DFT results

Within rVV10, W₄SeS₃Te₄ (space group Pm, no. 6) is found to have a harmonic mean of the directional hole effective masses of 0.713 m₀, an isotropic shear modulus μ (Hill approximation) of 30.54 GPa, an E_Hill of 75.46 GPa, a maximum phonon frequency at Γ (simulation cell) of 372.4 1/cm, an energy of mixing ΔE_mix (reference states: WSTe and WSeTe, both in space group R3m) of -0.798 meV/atom and a Poisson's ratio (Voigt–Reuss–Hill average) of 0.235.
K₂BaMnBr₆ (space group P3̄m1, no. 164) was studied in SCAN+rVV10 (remark: doubtful), where its harmonic mean of the directional hole effective masses equals 2.328 m₀.
MgCdSSe (space group P6₃mc, no. 186) was studied in DFT-PBEsol, where its harmonic mean of the directional hole effective masses equals 0.347 m₀, its isotropic shear modulus μ (Hill approximation) equals 16.01 GPa, its E_Hill equals 43.67 GPa, its second-order elastic constant C11 equals 76.41 GPa and its second-order elastic constant C12 equals 45.70 GPa.
NaCu2PSe4 (space group I-42m) was studied in DFT-r2SCAN, where its harmonic mean of the directional hole effective masses equals 0.764 m₀ and its maximum phonon frequency at Γ (simulation cell) equals 383.6 1/cm.
Within mBJ, Cd6S5Se (space group P3m1) is found to have a harmonic mean of the directional hole effective masses of 0.627 m₀.
Within DFT-PBEsol, Ca₂TiO₄ (space group Pbam, no. 55) is found to have a harmonic mean of the directional hole effective masses of 1.212 m₀, an isotropic shear modulus μ (Hill approximation) of 77.40 GPa, an E_Hill of 196.2 GPa, a Poisson's ratio (Voigt–Reuss–Hill average) of 0.267 and a polycrystalline longitudinal elastic wave velocity v_l of 7.978 km/s.
LiYPtSi (space group F-43m) was studied in MS2, where its harmonic mean of the directional hole effective masses equals 0.274 m₀.
K2InBiI6 (space group R-3) was studied in DFT-PBEsol, where its harmonic mean of the directional hole effective masses equals 0.144 m₀.
Within N12, AlRhF₆ (space group R3̄, no. 148) (remark: doubtful) is found to have a harmonic mean of the directional hole effective masses of 6.928 m₀.
HfTeF₂ (space group R3m, no. 160) was studied in DFT-r2SCAN, where its harmonic mean of the directional hole effective masses equals 0.327 m₀.
BeHgS₂ (space group I4̄2d, no. 122) was studied in rMGGAC, where its harmonic mean of the directional hole effective masses equals 0.627 m₀.
Na₂ThBr₂I₄ (space group C2/m, no. 12) was studied in DFT-PBEsol (remark: doubtful), where its harmonic mean of the directional hole effective masses equals 1.744 m₀.